First-principles data

According to r2SCAN, Co$_{4}$Ni$_{7}$Pt (P-1, No. 2) has a worst-axis ρ$_{0λ}$ of 10.1 ×10⁻¹⁶ Ω m² and a spin polarization P of the electric current of 59 %.
At the r2SCAN level, Fe$_{2}$Pt$_{4}$Cu$_{3}$ (C2/m, No. 12) shows a worst-axis ρ$_{0λ}$ of 14.9 ×10⁻¹⁶ Ω m² and a spin polarization P of the electric current of 52 %.
At the r2SCAN level, Ti$_{2}$Pd$_{3}$Ag (P4/mmm, No. 123) shows a worst-axis ρ$_{0λ}$ of 13.9 ×10⁻¹⁶ Ω m².
At the r2SCAN level, Sc$_{4}$Ni$_{2}$Ru (R-3m, No. 166) shows a worst-axis ρ$_{0λ}$ of 14.9 ×10⁻¹⁶ Ω m².
According to r2SCAN, Tb$_{2}$Rh$_{3}$Ge$_{5}$ (Ibam, No. 72) has a worst-axis ρ$_{0λ}$ of 33.8 ×10⁻¹⁶ Ω m² and a spin polarization P of the electric current of 2 %.
At the r2SCAN level, tetragonal TbRh2Si2 (#139) shows a worst-axis ρ$_{0λ}$ of 19.1 ×10⁻¹⁶ Ω m².
According to r2SCAN, La$_{2}$PdPtSi$_{4}$ (Amm2, No. 38) has a worst-axis ρ$_{0λ}$ of 28.9 ×10⁻¹⁶ Ω m².
At the r2SCAN level, Pd$_{6}$PtSi (R-3, No. 148) shows a worst-axis ρ$_{0λ}$ of 17.0 ×10⁻¹⁶ Ω m².
According to r2SCAN, La$_{6}$NiIr$_{2}$Pt (R3, No. 146) has a worst-axis ρ$_{0λ}$ of 31.5 ×10⁻¹⁶ Ω m².
At the r2SCAN level, NaBa$_{6}$ (P-1, No. 2) shows a worst-axis ρ$_{0λ}$ of 65.9 ×10⁻¹⁶ Ω m² and a spin polarization P of the electric current of -16 %.
At the r2SCAN level, SrYIn (I4/mmm) shows a worst-axis ρ$_{0λ}$ of 283 ×10⁻¹⁶ Ω m².
According to r2SCAN, Y$_{4}$CoPt$_{3}$ (Pmm2, No. 25) has a worst-axis ρ$_{0λ}$ of 33.4 ×10⁻¹⁶ Ω m² and a spin polarization P of the electric current of 39 %.
At the r2SCAN level, ZrIrGe (Pnma, No. 62) shows a worst-axis ρ$_{0λ}$ of 24.2 ×10⁻¹⁶ Ω m².
According to r2SCAN, Mg8Rh2Au (C2/m) has a worst-axis ρ$_{0λ}$ of 16.3 ×10⁻¹⁶ Ω m².
According to r2SCAN, La$_{2}$Pd$_{2}$Pb (P4/mbm, No. 127) has a worst-axis ρ$_{0λ}$ of 21.6 ×10⁻¹⁶ Ω m².
According to r2SCAN, Ag$_{5}$MgS$_{4}$ (Immm, No. 71) has a worst-axis ρ$_{0λ}$ of 37.3 ×10⁻¹⁶ Ω m².